Calculated properties

amorphous gallium zinc oxide with an atomic Ga:Zn ratio of 1:1, O atom (neighbours Ga at 1.90 Å (which has 4 O), Zn at 1.96 Å (3 O), Zn at 1.99 Å (3 O), Zn at 2.00 Å (4 O); 2.55 Å from the defect) at an O vacancy (charge +1; the missing O was bonded to 1 Ga and 3 Zn; nearest metals Zn at 1.9 Å, Zn at 1.9 Å, Ga at 2.0 Å, Zn at 2.1 Å and Zn at 3.7 Å) | r2SCAN (remark: not checked against measurements; a learned potential made the glass; this form is never the stable one in HSE06) | isotropic ¹⁷O hyperfine coupling: -62.1 MHz | principal ¹⁷O hyperfine value (smallest in size): -51.5 MHz | principal ¹⁷O hyperfine value (middle in size): -51.9 MHz | principal ¹⁷O hyperfine value (largest in size): -82.7 MHz
the gas-phase protolysis SiH3N(CH3)2 + HCl → SiH3Cl + HN(CH3)2 | transition-state theory with Eckart tunneling on PW6B95-D3(BJ)//ωB97X-D3(BJ) (remark: the same calculation in ωB97M-V missed its lab check on rates; overstated, as the saddle lies below the reactants) | log10 of the rate constant in cm³ molecule⁻¹ s⁻¹ (100 °C, high-pressure limit): -11.8 | log10 of the rate constant in cm³ molecule⁻¹ s⁻¹ (200 °C, high-pressure limit): -12.3 | log10 of the rate constant in cm³ molecule⁻¹ s⁻¹ (300 °C, high-pressure limit): -12.5 | log10 of the rate constant in cm³ molecule⁻¹ s⁻¹ (400 °C, high-pressure limit): -12.7
atomic F adsorbed on a free monolayer of WSe2, coverage 0.66 per nm² | r²SCAN+rVV10 | deformation energy of the surface: 0.03 eV | interaction energy of the deformed adsorbate and surface: -1.55 eV | nonlocal dispersion term of the adsorption energy: -0.07 eV | zero-point energy change on adsorption: 0.03 eV | highest harmonic wavenumber of the adsorbate: 322 cm-1
BaPb3-type yttrium trialuminide, after r2SCAN structural relaxation | r²SCAN + Boltzmann transport with a constant mean free path (remark: not checked against measurements) | transverse orbital magnetoresistance Δρ/ρ (averaged over three axes, with field times mean free path at 100 T nm): 2.7 % | transverse orbital magnetoresistance Δρ/ρ (averaged over three axes, with field times mean free path at 1000 T nm): 66 % | longitudinal orbital magnetoresistance Δρ/ρ (averaged over three axes, with field times mean free path at 100 T nm): 1.5 % | longitudinal orbital magnetoresistance Δρ/ρ (averaged over three axes, with field times mean free path at 1000 T nm): 35 %
ZnO (space group P63mc), threading edge (a-type) dislocation, Burgers vector 1/3⟨11-20⟩, line along [0001], glide plane (1-100), core structure: 8 ring, dipole array with cores 18 Å apart | HSE06 on r²SCAN geometries (remark: not checked against measurements) | line energy (core and elastic parts): 1.220 eV/Å
wz-AlN containing substitutional C and O at anion-site fractions of 2.08% and 2.08%, respectively, single-domain configuration, supercell of Al48CN46O, σ_ij = 0 for all components | r²SCAN+rVV10 (remark: not checked against measurements) | elastic constant C11: 405 GPa | elastic constant C12: 142 GPa | elastic constant C13: 105 GPa | elastic constant C33: 361 GPa | elastic constant C44: 122 GPa
a free-standing (001) film of 10 cation layers cut from rutile (P42/mnm) TiO2, 2×2 cell, with 4 × (O replaced by NH) on each face per 84 Å² cell | r²SCAN+rVV10 (remark: not checked against measurements; these methods wrongly put other TiO2 phases below rutile) | energy relative to the bulk rutile (P42/mnm) phase and free NH3 and H2O at 0 K: 652.3 meV per cation
amorphous InGaZnO_x (In/Ga/Zn molar ratio 2/3/1), Zn atom (bonded to 4 O; 3.44 Å from the defect) at an O vacancy (charge +2; the missing O was bonded to 1 In and 2 Ga; nearest metals In at 2.2 Å, Ga at 2.2 Å, Ga at 2.3 Å, In at 3.4 Å and Zn at 3.4 Å) | r2SCAN (remark: not checked against measurements; a learned potential made the glass; without the cell's charged background, about 0.2 eV higher per unit of positive charge; with the core hole its sign may differ) | initial-state Zn 1s binding-energy shift (relative to its element's mean in the defect-free film): 0.28 eV | initial-state Zn 1s binding-energy shift (relative to the same atom without the defect): 0.43 eV
gas-phase dissociative ionization e⁻ + AgCl(CNMe) → Ag(CNMe) + Cl⁺ + 2 e⁻, CNMe: methyl isocyanide | ωB97M-V//ωB97X-D3(BJ) (remark: not checked against measurements) | thermochemical threshold energy at 0 K: 17.60 eV
amorphous indium zinc oxide with an atomic In:Zn ratio of 1:1, In atom (with a share of the trapped electrons; neighbours O at 2.04, 2.42 and 2.43 Å; H at 2.35 Å; nearest metal In at 2.82 Å; 2.22 Å from the defect) at an O vacancy holding one H (charge -1; as H on metal; the missing O was bonded to 1 In and 3 Zn; nearest metals Zn at 1.8 Å, Zn at 2.1 Å, In at 2.2 Å, Zn at 2.4 Å and Zn at 3.3 Å) | r2SCAN (remark: not checked against measurements; a learned potential made the glass; it may ionize in a larger cell; metals trap two of the electrons, and in HSE06 such forms are almost never as stable as charge +1; without the cell's charged background, about 0.2 eV higher per unit of positive charge; with the core hole its sign may differ) | initial-state In 1s binding-energy shift (relative to its element's mean in the defect-free film): 0.64 eV | initial-state In 1s binding-energy shift (relative to the same atom without the defect): 0.49 eV
a-HfO2 (6.7 OH/nm²), reaction O-[C6H11]* + Hf(NMe2)4 → O-Hf(NMe2)3* + [C6H11]NMe2 (Hf(NMe2)4 = tetrakis(dimethylamido)hafnium) at a full inhibitor layer of 3-hexyne (bound by hexyne + H* → C6H11*; 2.5 per nm²), lateral cell area 1.19 nm², under 10 Pa of gas | transition-state theory on rev-vdW-DF2//r²SCAN+rVV10 (remark: not checked against measurements; an unconfirmed saddle; one patch of a glass that a learned potential made; with estimated vibrations) | Arrhenius activation energy of the reaction from the adsorbed state (250 °C): 1.54 eV | log10 of the rate constant of the reaction from the adsorbed state in s⁻¹ (250 °C): -5.8 | log10 of the reverse rate constant in s⁻¹ (250 °C): 0.5 | log10 of the reaction probability per collision (250 °C): -19.6
c-elemental silicon, point defect Ag_Si, -1 charge state, spin-1, near-C_3v symmetry | DD-PBE0 on HSE06 geometries (remark: the ground state is unsure) | net spin on all the Ag atoms: 0.30 electrons | net spin on all the Si atoms: 1.70 electrons
an adlayer of NH on Ni-terminated δ-Ni2Si(100) (axes b < a < c), 1.05 nm² cell | optB88-vdW//rev-vdW-DF2 (remark: not checked against measurements) | mean formation energy per adsorbate (1.0 per nm², against NH3(g) and H2(g)): 0.05 eV | mean formation energy per adsorbate (3.8 per nm², against NH3(g) and H2(g)): 0.14 eV | mean formation energy per adsorbate (5.7 per nm², against NH3(g) and H2(g)): 0.18 eV | mean formation energy per adsorbate (7.6 per nm², against NH3(g) and H2(g)): 0.23 eV
AlN (wurtzite), Sc content 25% of cation sites, (0001) layer biaxially strained by +1%, one quasi-random Al36Sc12N48 structure, one polar domain | r2SCAN (remark: not checked against measurements) | piezoelectric constant e33: 2.48 C/m² | piezoelectric constant e31: -0.66 C/m² | piezoelectric constant e15: -0.18 C/m² | piezoelectric constant e31,f of a clamped film: -2.03 C/m²
the gas-phase reaction Si2H6 → 2 SiH3 | rev-vdW-DF2//PBE0-D3(BJ) (remark: not checked against measurements) | reaction enthalpy at 298 K: 301.1 kJ/mol
β-Si3N4 (space group P63/m), O on N's site next to O on N's site, in its lowest form at each charge | r2SCAN (remark: the pair may not be bound; not checked against measurements) | relaxation volume (charge +2, Fermi level at the valence band top): -2.1 Å³ | relaxation volume (charge +2, Fermi level at the conduction band bottom): 2.5 Å³ | slope of the formation energy with tensile biaxial strain in the (001) plane (charge +2, Fermi level at the valence band top): 61 meV/% | slope of the formation energy with tensile strain under uniaxial stress along [100] (charge +2, Fermi level at the valence band top): 18 meV/%